KCdVBr$_{6}$ (C2/c, no. 15) by r2SCAN+U+rVV10 => electron effective mass 15.00 m_0
Ba$_{2}$SrSb$_{2}$ (P2$_{1}$/c, no. 14) by r2SCAN+rVV10 => electron effective mass 0.84 m_0
Ca$_{3}$VN$_{3}$ (Cmcm, no. 63) by r2SCAN => electron effective mass 1.10 m_0
LiAgV$_{2}$O$_{4}$F$_{4}$ (P2/c, no. 13) by r2SCAN => electron effective mass 20.00 m_0
Cs$_{2}$Sn$_{2}$Se$_{2}$S (C2/m, no. 12) by r2SCAN+rVV10 => electron effective mass 1.70 m_0
matlockite-type BiOI by r2SCAN+rVV10 => electron effective mass 0.31 m_0
MgCoCrS4 (Imma) by r2SCAN => electron effective mass 0.78 m_0
Ba$_{4}$LaRu$_{3}$O$_{12}$ (C2/m, no. 12) by r2SCAN => electron effective mass 4.30 m_0